1. ScZn3AlO6 (space group R3m), In atom occupying a Zn lattice site (site 2 of 3), 1-in-12 replacement: PBEsol+U calculated maximum gap around the Fermi energy 2.249 eV, calculated gap between the highest occupied and lowest unoccupied levels 0.000 eV
2. In2Al5Sb7 (space group I-4m2), Cd atom occupying an Al lattice site (site 3 of 3), 1-in-10 replacement: HSE06 calculated maximum gap around the Fermi energy 1.230 eV, calculated gap between the highest occupied and lowest unoccupied levels 0.000 eV
3. Cd2HgZn3S6 (space group Pm): r2SCAN calculated maximum gap around the Fermi energy 1.384 eV, calculated gap between the highest occupied and lowest unoccupied levels 1.384 eV
4. SrCaMgPAs (space group Cmc21): PBEsol calculated maximum gap around the Fermi energy 1.056 eV, calculated gap between the highest occupied and lowest unoccupied levels 1.056 eV
5. MgPb3Se2Te2 (space group R3m): HSE06 calculated maximum gap around the Fermi energy 0.938 eV, calculated gap between the highest occupied and lowest unoccupied levels 0.938 eV
6. Al2Te2ClI (space group Cm): HSE06+D3(BJ) calculated maximum gap around the Fermi energy 2.629 eV, calculated gap between the highest occupied and lowest unoccupied levels 2.629 eV
7. CuMoO4-III (space group P-1): GW (G0W0@r²SCAN) (remark: not the ground state) calculated maximum gap around the Fermi energy 2.002 eV, calculated gap between the highest occupied and lowest unoccupied levels 2.002 eV
8. BaGa2O4 (space group Ama2): HSE06 calculated maximum gap around the Fermi energy 4.783 eV, calculated gap between the highest occupied and lowest unoccupied levels 4.783 eV